{"formula": "low-density a-InGaZnO4 (ρ = 4.75 g/cm³)", "case": "O atom (neighbours Zn at 1.89 Å (which has 3 O), Zn at 1.89 Å (4 O), In at 2.11 Å (4 O); 4.36 Å from the defect) at an O vacancy holding one H (charge 0; as H on metal; the missing O was bonded to 3 In; nearest metals In at 2.2 Å, In at 2.3 Å, In at 2.4 Å, Zn at 3.2 Å and In at 3.7 Å)", "xc": "r²SCAN", "remark": "not checked against measurements; a learned potential made the glass; it may ionize in a larger cell; this form is never the stable one in HSE06", "¹⁷O isotropic hfcc [MHz]": -33.9, "principal ¹⁷O hyperfine coupling constant of smallest magnitude [MHz]": -26.6, "intermediate-magnitude principal value of the ¹⁷O hyperfine tensor [MHz]": -26.8, "¹⁷O hyperfine coupling A_zz (largest-magnitude principal value) [MHz]": -48.2}